Formula, System, Method, Remark, Initial-state oxygen 1s core-electron binding energy minus its mean value in the film without defects [eV], "O 1s binding energy shift in the initial-state approximation, relative to the same atom without the defect [eV]"
"amorphous multicomponent oxide with In, Ga and Zn cations in a mole ratio of 1:1:4", "O atom (bonded to 2 In and 2 Zn; 2.75 Å from the defect) at an O vacancy holding one H (charge -1; as H on metal; the missing O was bonded to 1 Ga and 2 Zn; nearest metals Zn at 1.4 Å, Ga at 1.8 Å, Zn at 2.0 Å, Zn at 3.4 Å and In at 3.6 Å)", r²SCAN, "not checked against measurements; a learned potential made the glass; it may ionize in a larger cell; metals trap two of the electrons, and in HSE06 such forms are almost never as stable as charge +1; without the cell's charged background, about 0.2 eV higher per unit of positive charge; with the core hole its sign may differ", 0.12, 0.00
a-GaZnO (Ga:Zn = 2:1), "O atom (bonded to 2 Ga and 1 Zn; 3.44 Å from the defect) at interstitial H (charge -1; as H on metal; nearest metals Ga at 1.6 Å, Ga at 2.7 Å, Zn at 2.8 Å, Zn at 3.0 Å and Ga at 3.0 Å)", r²SCAN, "not checked against measurements; a learned potential made the glass; usually not the lowest form at this charge; includes a lasting rearrangement of the glass; without the cell's charged background, about 0.2 eV higher per unit of positive charge; with the core hole its sign may differ", 0.16, 0.05
a-GaZnO (Ga:Zn = 1:2), "O atom (bonded to 1 Ga and 2 Zn; 3.79 Å from the defect) at an O vacancy (charge +2; the missing O was bonded to 1 Ga and 2 Zn; nearest metals Zn at 1.9 Å, Ga at 2.2 Å, Zn at 2.6 Å, Ga at 3.2 Å and Ga at 3.9 Å)", r²SCAN, "not checked against measurements; a learned potential made the glass; includes a lasting rearrangement of the glass; without the cell's charged background, about 0.2 eV higher per unit of positive charge; with the core hole its sign may differ", -0.12, -0.09
"amorphous multicomponent oxide with In, Ga and Zn cations in a mole ratio of 2:1:2", "O atom (bonded to 2 In and 1 Zn; 2.89 Å from the defect) at an O vacancy (charge 0; the missing O was bonded to 1 In, 1 Ga and 1 Zn; nearest metals Ga at 1.6 Å, In at 1.6 Å, Zn at 2.0 Å, In at 3.3 Å and Zn at 3.4 Å)", r²SCAN, not checked against measurements; a learned potential made the glass; with the core hole its sign may differ, 0.36, 0.24
In₂O₃ with an amorphous structure, "O atom (bonded to 4 In; 2.66 Å from the defect) at an O vacancy holding one H (charge -1; as H on metal; the missing O was bonded to 3 In; nearest metals In at 1.7 Å, In at 1.9 Å, In at 2.2 Å, In at 3.3 Å and In at 3.7 Å)", r²SCAN, "not checked against measurements; a learned potential made the glass; the structure isn't a minimum in HSE06; it may ionize in a larger cell; metals trap two of the electrons, and in HSE06 such forms are almost never as stable as charge +1; without the cell's charged background, about 0.2 eV higher per unit of positive charge; with the core hole its sign may differ", 0.01, -0.10
"amorphous multicomponent oxide with In, Ga and Zn cations in a mole ratio of 1:2:1", "O atom (bonded to 1 In, 2 Ga and 1 Zn; 3.58 Å from the defect) at interstitial H (charge -1; as a hydroxyl; nearest metals In at 2.5 Å, Zn at 2.6 Å, In at 2.7 Å, In at 2.7 Å and Zn at 2.8 Å)", r²SCAN, "not checked against measurements; a learned potential made the glass; it may ionize in a larger cell; metals trap two of the electrons, and in HSE06 such forms are almost never as stable as charge +1; includes a lasting rearrangement of the glass; without the cell's charged background, about 0.2 eV higher per unit of positive charge; with the core hole its sign may differ", -0.16, -0.12
"amorphous multicomponent oxide with In, Ga and Zn cations in a mole ratio of 2:3:1", "O atom (bonded to 2 In, 1 Ga and 1 Zn; 3.77 Å from the defect) at interstitial H (charge -1; as a hydroxyl; nearest metals Zn at 2.2 Å, In at 2.4 Å, In at 2.6 Å, In at 2.8 Å and Ga at 3.3 Å)", r²SCAN, "not checked against measurements; a learned potential made the glass; metals trap two of the electrons, and in HSE06 such forms are almost never as stable as charge +1; without the cell's charged background, about 0.2 eV higher per unit of positive charge; with the core hole its sign may differ", -0.12, -0.05
"amorphous multicomponent oxide with In, Ga and Zn cations in a mole ratio of 1:3:6", "O atom (bonded to 3 In and 1 Zn; 3.84 Å from the defect) at an O vacancy holding one H (charge +1; as H on metal; the missing O was bonded to 1 Ga and 3 Zn; nearest metals Zn at 1.7 Å, Zn at 2.1 Å, Ga at 2.7 Å, Zn at 2.7 Å and Ga at 3.5 Å)", r²SCAN, "not checked against measurements; a learned potential made the glass; without the cell's charged background, about 0.2 eV higher per unit of positive charge; with the core hole its sign may differ", -0.13, 0.03
a-InGaO (In:Ga = 1:5), "O atom (bonded to 3 Ga; 2.76 Å from the defect) at an O vacancy holding one H (charge -1; as H on metal; the missing O was bonded to 3 Ga; nearest metals Ga at 2.0 Å, Ga at 2.2 Å, Ga at 2.2 Å, Ga at 3.4 Å and In at 3.5 Å)", r²SCAN, "not checked against measurements; a learned potential made the glass; it may ionize in a larger cell; metals trap two of the electrons, and in HSE06 such forms are almost never as stable as charge +1; without the cell's charged background, about 0.2 eV higher per unit of positive charge; with the core hole its sign may differ", -0.72, -0.17
"amorphous multicomponent oxide with In, Ga and Zn cations in a mole ratio of 3:2:1", "O atom (bonded to 2 In and 2 Ga; 3.45 Å from the defect) at interstitial H (charge +1; as a hydroxyl; nearest metals In at 2.6 Å, In at 2.6 Å, Ga at 2.6 Å, Ga at 2.7 Å and In at 3.0 Å)", r²SCAN, "not checked against measurements; a learned potential made the glass; without the cell's charged background, about 0.2 eV higher per unit of positive charge; with the core hole its sign may differ", 0.11, 0.29
a-GaZnO (Ga:Zn = 1:5), "O atom (neighbours Zn at 1.90 Å (which has 4 O), Zn at 1.91 Å (3 O), Zn at 1.94 Å (4 O), Zn at 2.07 Å (4 O); 3.23 Å from the defect) at an O vacancy holding two H (charge 0; as two H on metals; the missing O was bonded to 1 Ga and 3 Zn; nearest metals Ga at 1.8 Å, Zn at 2.0 Å, Zn at 2.7 Å, Zn at 2.8 Å and Zn at 3.1 Å)", r²SCAN, not checked against measurements; a learned potential made the glass; with the core hole its sign may differ, -0.07, 0.36
amorphous In-Zn oxide (In:Zn = 1:2), "O atom (bonded to 2 In and 2 Zn; 3.43 Å from the defect) at an O vacancy holding one H (charge +1; as H on metal; the missing O was bonded to 5 Zn; nearest metals Zn at 1.9 Å, Zn at 2.0 Å, Zn at 2.1 Å, Zn at 2.4 Å and Zn at 2.5 Å)", r²SCAN, "not checked against measurements; a learned potential made the glass; without the cell's charged background, about 0.2 eV higher per unit of positive charge; with the core hole its sign may differ", 0.21, 0.08